Simulation summary

zinc(II) oxide (ZnO), vacancy–silicon defect pair (Vac_{Zn}–Si_{Zn}), charge +2, spin 1, about Cs symmetry, nucleus: Zn with 4 O at 1.93 to 2.01 Å, 2.01 Å from the atom with the most spin, mean of 2 alike / HSE (remark: the isotropic part lacks core polarization) / ⁶⁷Zn Fermi contact parameter a -8.77 MHz / ⁶⁷Zn anisotropic hyperfine constant b (A∥ = a + 2b) 1.06 MHz
clean (110) facet of Mo, reaction SiMe3Cl → C3H8ClSi* + H* (by C-H scission; SiMe3Cl = chlorotrimethylsilane), lateral cell area: 1.12 nm² / rev-vdW-DF2//r²SCAN+rVV10 (remark: r2SCAN+rVV10 missed its lab check on barriers) / energy barrier with respect to the adsorbed state 0.59 eV / transition-state level, with the zero of energy at the separated reactants -0.09 eV
indium gallium oxide (amorphous, 3 In per 1 Ga), O atom (neighbours Ga at 1.85 Å (which has 5 O), Ga at 1.92 Å (5 O), In at 2.19 Å (6 O)), defect-free, melt-quenched sample 4, broadened by 1 eV, energy scale aligned to the experimental peak of ZnO / LAK with a full core hole on r²SCAN geometries (remark: not checked against measurements; a learned potential made the glass) / σ_peak (O K-edge absorption, 1st of 3 peaks) 1.15 Mb / σ_peak (O K-edge, 2nd of 3 peaks) 0.74 Mb / O K-edge absorption cross section at the 3rd of 3 peaks 0.48 Mb
amorphous In-Ga-Zn oxide (In:Ga:Zn = 2:1:1), O atom (bonded to 1 In, 1 Ga and 1 Zn; 2.91 Å from the defect) at an O vacancy holding one H (charge -1; as H on metal; the missing O was bonded to 1 In and 2 Ga; nearest metals Ga at 1.9 Å, In at 2.0 Å, Ga at 2.7 Å, Zn at 3.1 Å and Zn at 3.3 Å) / r²SCAN (remark: not checked against measurements; a learned potential made the glass; it may ionize in a larger cell; metals trap two of the electrons, and in HSE06 such forms are almost never as stable as charge +1; without the cell's charged background, about 0.2 eV higher per unit of positive charge; with the core hole its sign may differ) / initial-state chemical shift of the O 1s binding energy from its mean in the defect-free film -0.10 eV / defect-induced initial-state shift in the O 1s binding energy of the same atom -0.12 eV
gallium(III) nitride (GaN), hydrogen–vacancy defect pair (H_{i}–Vac_{Ga}), charge +1, spin 3/2, about Cs symmetry, nucleus: Ga with 4 N at 1.93 to 1.94 Å, 1.94 Å from the atom with the most spin, mean of 2 alike, the lower in isotropic coupling's size of 2 such / DD-PBE0 on HSE06 geometries (remark: a state with opposed spins is lower; the ground state is unsure) / ⁶⁹Ga quadrupolar coupling constant C_Q 11.2 MHz / site spin magnetisation (Voronoi-cell integration) -0.004 electrons
pseudomorphic Co on Mo(110) / r²SCAN+rVV10 / lower principal misfit strain (positive if stretched) (against its own hcp (0001)) 4.2 % / higher principal misfit strain (positive if stretched) (against its own hcp (0001)) 27.6 % / coherency strain relative to bcc (110) with the same volume per atom (tensile positive) 13.8 %
reaction Al(CH3)2(Cp)* → Al(CH3)(Cp)* + CH3* on Al/Ni-terminated NiAl(110) / optB88-vdW//rev-vdW-DF2 (remark: this method puts whole depositions too far uphill) / ΔE_r (each adsorbed species calculated separately) 0.16 eV
COH* → CO* + H* on the Al-terminated RuAl(100) surface / RPBE//rev-vdW-DF2 / energy barrier for the surface reaction from the adsorbed initial state 0.88 eV
hydrolysis of the Si-O bond in SiF3-OB(OH)2 (a borosilicate glass cluster model) by water in aqueous solution, +3 explicit H2O, pure H2O, associative / B3LYP-D4/C-PCM (remark: this method missed its lab check) / G(top) − G(bottom) at 25 °C for the two points that set the ωB97M-V barrier 23.4 kJ mol⁻¹
amorphous In-Ga-Zn oxide (In:Ga:Zn = 4:1:1), O atom (bonded to 2 In and 2 Zn; 2.95 Å from the defect) at an O vacancy holding one H (charge +1; as H on metal; the missing O was bonded to 4 In; nearest metals In at 2.0 Å, In at 2.3 Å, In at 2.6 Å, In at 2.6 Å and In at 3.5 Å) / r²SCAN (remark: not checked against measurements; a learned potential made the glass; without the cell's charged background, about 0.2 eV higher per unit of positive charge; with the core hole its sign may differ) / initial-state chemical shift of the O 1s binding energy from its mean in the defect-free film 0.19 eV / defect-induced initial-state shift in the O 1s binding energy of the same atom 0.14 eV
a-SiO2 surface at a coverage of 4.1 OH/nm², band of the antisymmetric C-H stretch of CH3 bonded to Si (6 modes per cell) at the reacting site after the step O-H* + SiMe3Cl → O-SiMe3* + HCl, lateral cell size 1.5 nm² / r²SCAN+rVV10 (remark: such values missed their lab check in r2SCAN+rVV10; one small patch, and a learned potential made the glass; the product may have lower forms) / intensity-weighted band centre (harmonic) 3096 1/cm / Morse-corrected vibrational frequency 2969 1/cm / harmonic frequency with H replaced by D 2289 1/cm
4H-silicon carbide (P6_3mc, #186), calcium substitutional on silicon (Ca_{Si}), at the k site of Si, total magnetic moment 1 μ_B for q = -1 and 0 μ_B for q = -2 / DD-r²SCAN (remark: such values missed their lab check) / energy released on relaxing charge state -1 from the equilibrium geometry of charge state -2 to its own 0.44 eV / S_HR in charge state -1, from the geometry of charge state -2 8.1 / effective vibrational quantum ħΩ at charge -1 along the generalized coordinate Q between charge states -1 and -2 47 meV / energy released on relaxing charge state -2 from the equilibrium geometry of charge state -1 to its own 0.48 eV / S_HR in charge state -2, from the geometry of charge state -1 8.6 / effective vibrational quantum ħΩ at charge -2 along the generalized coordinate Q between charge states -1 and -2 50 meV
low-density a-InGaZnO4 (ρ = 5.24 g/cm³), O atom (bonded to 1 In, 1 Ga and 1 Zn at 1.86 to 2.09 Å), defect-free, melt-quenched sample 5 / LAK on r²SCAN geometries (remark: such values missed their lab check; a learned potential made the glass) / ¹⁷O QCC (C_Q) 5.43 MHz
a free-standing (111) film of 3 cation layers cut from cubic P-43m HfO2, bare, held to its symmetry / HSE06 on r²SCAN+rVV10 geometries (remark: not checked against measurements; keeps its phase only while its symmetry is held; the k-mesh can miss a band edge) / ionisation potential referenced to the higher of the two faces' vacuum levels 7.78 eV / ionisation potential referenced to the lower of the two faces' vacuum levels 7.76 eV / electron affinity of the surface with the higher vacuum level 2.02 eV / electron affinity χ at the face with the lower vacuum level 2.00 eV / calculated bandgap energy (counting any surface states) 5.76 eV
pair of neutral H and Y atoms in vacuum, lowest electronic state found, interaction energy divided by the bare nuclear Coulomb repulsion / scalar-relativistic r²SCAN (remark: not checked against measurements) / screening function at an interatomic distance of 0.25 Å 0.230 / screening function at an interatomic distance of 0.3 Å 0.190 / screening function at an interatomic distance of 0.35 Å 0.161 / screening function at an interatomic distance of 0.4 Å 0.137 / screening function at an interatomic distance of 0.45 Å 0.116 / screening function at an interatomic distance of 0.5 Å 0.0985
otherwise Cl-terminated Si(001)-(2×1), reaction GaCl3(g) → GaCl2* + Cl* (dissociative adsorption) at the two atoms of one dimer (bare Si and bare Si), 2.36 nm² slab cell / r²SCAN+rVV10 (remark: this method missed its lab check on barriers; the saddle may be that of another motion) / activation energy with respect to the adsorbed reactant 0.51 eV / ΔE‡ measured from the infinitely separated reactants -0.59 eV / reverse barrier 1.85 eV
CpAl(CH3CH(CH2)CH3)(ads) → Al(CH3CH(CH2)CH3)(ads) + Cp(ads) on the Al/Ir-terminated (110) surface of IrAl / RPBE//rev-vdW-DF2 (remark: this method puts whole depositions too far uphill) / ΔE_r (each adsorbed species calculated separately) -0.10 eV
gas-phase ion-pair formation e⁻ + AuMe(N2) → AuMe⁻ + N2⁺ + e⁻ / B2GP-PLYP-D3(BJ)//ωB97X-D3(BJ) (remark: not checked against measurements) / thermochemical threshold E_th(0 K) 15.65 eV
amorphous Ta2O5 with 4.7 OH per nm², reaction O-H* + Ru(tmm)(CO)3 → O-Ru(CO)3(tmm·H)* (Ru(tmm)(CO)3 = tricarbonyl(trimethylenemethane)ruthenium) at a full inhibitor layer of aniline (bound by aniline + OH* → C6H6N* + H2O; 3.9 per nm²), less one molecule per cell,, 1.27 nm² cell / rev-vdW-DF2//r²SCAN+rVV10 (remark: not checked against measurements; one patch of a glass that a learned potential made; the slab has a lower form) / transition-state level, with the zero of energy at the separated reactants 0.69 eV / energy barrier with respect to the adsorbed state 1.20 eV / transition-state destabilization by the inhibitor (positive if raised), inhibited minus uninhibited surface at their respective best sites 0.36 eV / E(adsorbed products) − E(separated reactants) -0.32 eV
gas-phase reaction ZnCl(OEt) → Zn(OEt) + Cl / ωB97M(2)//PBE0-D3(BJ) / bond dissociation energy at 298 K (as an enthalpy) 436.8 kJ mol⁻¹
free-standing (100) film of 5 cation layers cut from body-centred tetragonal (P42/mnm) AlN, Miller indices referred to a 5.3 × 5.3 × 3.1 Å cell, clean surface / one-shot HSE06 on r²SCAN+rVV10 orbitals and geometries (remark: not checked against measurements; the k-mesh can miss a band edge) / E_vac − E_CBM(bulk) averaged over both faces 1.58 eV
fluorinated bixbyite In2O3(111) with 3.4 F/nm², reaction In* + F* + CH4(g) → In(CH3)* + HF(g) at a top In atom (originally bonded to 3 O and 3 F), lateral cell area of 1.78 nm² / r²SCAN+rVV10 (remark: not checked against measurements; a state may be metastable) / ligand-uptake reaction energy 2.09 eV
electron-attachment-induced OH loss from gas-phase WF2(OH) giving WF2⁻ / B2GP-PLYP-D3(BJ)//ωB97X-D3(BJ) (remark: not checked against measurements; a ground state's spin is unsure) / thermochemical threshold E_th(0 K) 3.36 eV
an O vacancy with added 2 H near the interface of amorphous HfO2 on amorphous InGaZn4O7, 1.0 Å into the amorphous HfO2 from interface 1 / r²SCAN (remark: one site in one model; the defect moves or rebonds away from this site; a lower structure may be missing; the passivant doesn't stay bonded at the defect; its depth differs with its charge; not checked against measurements) / interstitial-H binding energy (positive if bound) relative to 2 separate H_i 4.7 Å into amorphous HfO2, Fermi energy at the a-InGaZn4O7 VBM -2.01 eV / binding energy of 2 H atoms relative to separate interstitials 4.7 Å into amorphous HfO2 (positive if bound), Fermi level in the middle of the amorphous InGaZn4O7 band gap -2.01 eV / E_b (positive = bound) vs. 2 isolated interstitial H atoms 4.7 Å into a-HfO2, E_F at the CBM of a-InGaZn4O7 -2.01 eV
gas-phase reaction Si(CH3)3(N(CH3)2) + SiH(OSiH3)3 → SiH(CH3)3 + Si(OSiH3)3(N(CH3)2), second reactant: a molecular model of a hydride; surface modeled: silica / ωB97M-V//ωB97X-D3(BJ) (remark: not checked against measurements) / enthalpy of activation at 298 K (singlet pathway, from separated reactants) 93.9 kJ mol⁻¹
clean Si-Co-Si trilayer-terminated CoSi2(111), O atom (in C2CoNO3; bonded to N) of reacted Co(CO)3(NO) (split into C2CoNO3 (on Co and Si) and CO (on Co)), at a coverage of 0.91/nm² / r²SCAN ΔSCF on r²SCAN+rVV10 geometries (remark: its lab check passed, but had no case like this; other products may be lower) / binding energy E_b of the oxygen 1s level with respect to the Fermi energy after calibration to one experimental line 532.68 eV
germanium monotelluride (GeTe) (R3m, #160), cleavage along the (11-20) plane, polar rhombohedral structure, cut between atomic planes 2.09 Å apart, with Ge and Te outermost on both sides / r²SCAN (remark: on a k-mesh that may miss the band edges) / calculated band gap at a rigid opening of 1.4 Å 0.51 eV / calculated band gap at a rigid opening of 1.9 Å 0.52 eV / calculated band gap at a rigid opening of 2.6 Å 0.53 eV / calculated band gap at a rigid opening of 3.6 Å 0.56 eV
amorphous In-Ga-Zn oxide (In:Ga:Zn = 2:1:2), Zn atom (neighbours O at 1.94, 1.95 and 1.96 Å; H at 1.69 Å; nearest metal In at 2.90 Å; 1.69 Å from the defect) at an O vacancy holding one H (charge +1; as H on metal; the missing O was bonded to 3 In and 1 Zn; nearest metals Zn at 1.8 Å, In at 2.2 Å, In at 2.4 Å, In at 2.6 Å and In at 3.2 Å) / r²SCAN ΔSCF (remark: not checked against measurements; a learned potential made the glass; without the cell's charged background, about 0.2 eV higher per unit of positive charge) / XPS chemical shift ΔE_b of the Zn 2p level relative to its mean in the defect-free film 0.07 eV
CH2CCH2 adsorbed on Mo/Si-terminated tetragonal MoSi2(110) / r²SCAN+rVV10//rev-vdW-DF2 (remark: the same calculation in rev-vdW-DF2 missed its lab check) / ΔE_ads (negative for stable adsorption) -2.63 eV / reaction energy of formation from gaseous CH4 and gaseous H2 2.57 eV
interstitial F in amorphous In-Ga oxide (In:Ga = 1:5), at a site where it rests at charge -1 as a fluoride ion, with F bonded to Ga at 1.95 Å, In at 2.16 Å, Fermi level at the conduction band minimum, against ½F2 / HISS (remark: a learned potential made the glass; not checked against measurements; one site in one model) / charged-state formation energy (q = -1) -4.35 eV
pair of neutral F and Cl atoms in vacuum, for the lowest-energy unrestricted determinant found / scalar-relativistic PBE0 (remark: unlike r2SCAN's) / N↑ − N↓ at 0.2 Å separation 0.00 / N↑ − N↓ at 0.25 Å separation 0.00
the gas-phase reaction SnBr → Sn + Br / a collision-limit estimate on PBE0-D3(BJ) (remark: not checked against measurements; spin-orbit coupling is treated only roughly) / log10 of an upper bound on the high-pressure rate constant in s⁻¹ at 200 °C -21.0 / log10 of an upper bound on the high-pressure rate constant in s⁻¹ at 300 °C -14.9 / log10 of an upper bound on the high-pressure rate constant in s⁻¹ at 400 °C -10.7